First-principles data

Within HSE06 on r²SCAN geometries, 4H-SiC (P63mc) at a substitutional As doping level of 7.6×10²⁰/cm³ (1.56% of C lattice sites) (periodically repeated neutral dopants, h site coordinated by 4 Si, r2SCAN lattice constants of the pristine host, site symmetry 3m, no SOC) (remark: this method missed its lab check; another form is close in energy, and other methods may prefer it; the Fermi level is uncertain) is found to have a Fermi energy referenced to the VBM of 3.310 eV.
Within r2SCAN, 4H-SiC (P63mc) at a substitutional P doping level of 3.8×10²⁰/cm³ (0.781% of Si lattice sites) (periodically repeated neutral dopants, k site coordinated by 4 C, r2SCAN lattice constants of the pristine host, site symmetry 3m, no SOC) (remark: the same calculation in HSE06 missed its lab check; another form is close in energy, and other methods may prefer it) is found to have a Fermi energy referenced to the VBM of 2.796 eV, an electron optical effective mass of 0.412 m_e and an intraband plasma frequency of 1.12 eV.